Task: estimate the PBEsol result for Nb_6 on the α-cristobalite SiO₂(101) surface, surface F concentration 4.9 nm⁻² (best structure from the search, no reaction with the substrate) (remark: the same calculation in r2SCAN+rVV10 missed its lab check; rests on an intact structure that is metastable against reacting with the surface; the program warned about an electronic state).
Answer: per-atom atomization energy of the supported cluster, to free atoms and the bare surface 5.02 eV